Simulation summary

* GaPSe4 [No. 16]: r²SCAN + spin-orbit coupling bandgap (r2SCAN, SOC included) 1.87 eV
* Y8ZnP3Te4 [R-3m]: r²SCAN+rVV10 centroid of the occupied Te 5s PDOS (EF = 0) -12.29 eV, 5p orbital population per Te atom (occupied states) 4.6, centroid of the occupied Te 5p PDOS (EF = 0) -3.90 eV